Calculated properties

Ti3TaNb, (110) film, about 10 Å thick (on the ordered crystal's own axes)
functional: PBEsol
work function Φ: 3.69 eV

AlNb5 in C2/m, #12, Ga at the Al position, 1 out of 4
functional: r2SCAN+D3(BJ)+SOC
substitution energy: -0.16 eV